crystal	theory	remark	result
a-Zr$_{13.7}$Hf$_{12.3}$Ge$_{7.3}$O$_{66.7}$	r2SCAN+rVV10	a learned potential made the glass	mean Born effective charge (BEC) on germanium atoms 3.76 e; mean Born effective charge (BEC) on hafnium atoms 4.95 e; mean Born effective charge (BEC) on oxygen atoms -2.37 e; mean Born effective charge (BEC) on zirconium atoms 5.13 e
a-Si$_{19.2}$B$_{11.1}$Ca$_{3.7}$La$_{3}$O$_{63.1}$	r2SCAN+rVV10	a learned potential made the glass	v$_{L}$ 4.83 km s⁻¹; transverse elastic wave velocity 2.83 km s⁻¹
FeGe amorphous alloy (atomic ratio Fe:Ge = 65:35)	DFT-r2SCAN	a learned potential made the glass; this method failed its lab check	phonon thermal conductivity at 300 K 0.79 W m⁻¹ K⁻¹
a-BN:H (39 at.% B, 26 at.% N and 35 at.% H, ρ = 2.630 g/cm³)	r2SCAN+rVV10	a learned potential made the glass; the glass is under strong stress	specific heat capacity in the harmonic approximation at 100 K 0.119 J/(g K); specific heat capacity in the harmonic approximation at 150 K 0.286 J/(g K); specific heat capacity in the harmonic approximation at 200 K 0.487 J/(g K); specific heat capacity in the harmonic approximation at 250 K 0.701 J/(g K); specific heat capacity in the harmonic approximation at 300 K 0.916 J/(g K); specific heat capacity in the harmonic approximation at 400 K 1.30 J/(g K)
a-Zr$_{16.5}$Ta$_{11}$Al$_{4.8}$O$_{67.7}$	r2SCAN+rVV10	a learned potential made the glass; this method failed its lab check; its conductivities tend to be low	Allen-Feldman thermal conductivity at 600 K 1.03 W m⁻¹ K⁻¹
a-Y$_{31.2}$Hf$_{9}$Al$_{2.6}$O$_{34.3}$N$_{22.9}$	DFT-r2SCAN	a learned potential made the glass	static relative permittivity ε$_{r}$ 21.739
a-Ta$_{24.2}$Bi$_{6.1}$O$_{69.7}$	r2SCAN+rVV10	a learned potential made the glass	mean Born effective charge (BEC) on bismuth atoms 4.45 e; mean Born effective charge (BEC) on oxygen atoms -2.54 e; mean Born effective charge (BEC) on tantalum atoms 6.21 e
a-Si$_{21.7}$Al$_{8.9}$B$_{5}$O$_{64.3}$	r2SCAN with HSE06's shift	a learned potential made the glass	theoretical Tauc gap 6.841 eV; refractive index at 633 nm 1.496
amorphous Hf59Si41 oxynitride with 33% N	DFT-r2SCAN	a learned potential made the glass	static relative permittivity ε$_{r}$ 14.385
amorphous Ge20Sb13Te67	r2SCAN+rVV10	a learned potential made the glass	specific heat capacity in the harmonic approximation at 100 K 0.177 J/(g K); specific heat capacity in the harmonic approximation at 150 K 0.196 J/(g K); specific heat capacity in the harmonic approximation at 200 K 0.204 J/(g K); specific heat capacity in the harmonic approximation at 250 K 0.208 J/(g K); specific heat capacity in the harmonic approximation at 300 K 0.210 J/(g K); specific heat capacity in the harmonic approximation at 400 K 0.212 J/(g K)
a-Al$_{31.1}$Hf$_{4.8}$Sr$_{4}$O$_{60.2}$	r2SCAN+rVV10	a learned potential made the glass	density 4.13 g/cm³
a-Y$_{20.2}$Hf$_{7.3}$Zr$_{7.3}$Si$_{1.8}$O$_{63.3}$	r2SCAN+rVV10	a learned potential made the glass	Cahill-Pohl minimum thermal conductivity at 300 K 0.94 W m⁻¹ K⁻¹; Cahill-Pohl lower limit to the thermal conductivity at high T 1.1 W m⁻¹ K⁻¹; v$_{L}$ 5.28 km s⁻¹; transverse elastic wave velocity 2.72 km s⁻¹